Simulation summary

According to r2SCAN+rVV10, C₁₅H₉F₉Sn (P-1, no. 2) has a main component Vzz of the EFG tensor at Sn of 18.9 ×10²¹ V/m² and an asymmetry parameter η of the Sn EFG tensor of 0.15.